{"formula": "Mo substituting for Al at the Σ3 (111)[1-10] symmetric tilt grain boundary in RhAl with the CsCl structure", "case": "one solute atom per 0.61 nm²", "xc": "RPBE", "remark": "not checked against measurements", "segregation energy from a substitutional site in bulk RhAl (negative if bound) (most stable site) [eV]": -0.28}